Calculated properties

1. 1T-TiS2 (P-3m1): r2SCAN50 calculated widest gap near the Fermi level 2.924 eV, calculated gap between filled and empty levels 2.924 eV; vs expt.: band gap = 0.3 eV (CdI2 type, single crystal)
2. orthorhombic Fr₂Se₂Zn (Ibam, No. 72), zinc-site mercury, substitution level 1/6: v2-sregTM calculated widest gap near the Fermi level 1.749 eV, calculated gap between filled and empty levels 1.749 eV
3. triclinic GaS₂ (P-1, No. 2), gallium-site aluminum, substitution level 1/12: HISS calculated widest gap near the Fermi level 2.690 eV, calculated gap between filled and empty levels 2.690 eV
4. orthorhombic FeO₈SbSr₄ (Cmmm, No. 65), neutral strontium vacancy defect (site 2 of 2), supercell of 28 atoms: HSE12 (remark: not the ground state) calculated widest gap near the Fermi level 1.715 eV, calculated gap between filled and empty levels 1.715 eV, net spin moment of the cell 8 μB, largest spin moment on one atom 3.582 μB